When Pt substituting for In in InTe (Fm-3m) (1 in 16) is calculated with r2SCAN, the density of states within about 0.4 eV of the Fermi level is 0.410 states/eV per atom.

We ran PBEsol on a neutral Ta-on-Ir antisite in Ta4IrC2 (Cmcm) (42-atom cell, from the pure elements) and found that its formation energy is 2.12 eV.

We ran PBEsol on a (11-20) slab of Y4SeS2 (#166) (t_film = 5.8 Å) and found that its work function is 2.86 eV.

We ran LDA on a (0001) slab of Pt8Ag (#162) (t_film = 6.8 Å) and found that its work function is 6.09 eV.

When a (101) slab of Hf4NiSi (#124) (t_film = 8.0 Å) is calculated with r2SCAN, the surface energy is 2.11 J/m².

When the (110) surface of Sc8RuCu2 (C2/m) (13.4 Å film) is calculated with HSEsol, the work function is 3.21 eV.

When a Mo atom occupying a Si lattice site (Mo_Si) in hexagonal tungsten disilicide (#180) (1 out of 18) is calculated with PBEsol, the substitution energy is 2.49 eV.

When Co3AuSn2 (#164) is calculated with LDA, the magnetic moment is 0.22 μB per atom.